formula & space group & theory & result \\
\hline
Cu3Te2S & Cmcm & HSE06 & calculated density 6.05 g/cm3; energy above the convex hull of competing phases 17 meV/atom \\
(010) orthorhombic Nd3Pd6Sb5 surface & No. 59 & r²SCAN & workfunction 4.08 eV \\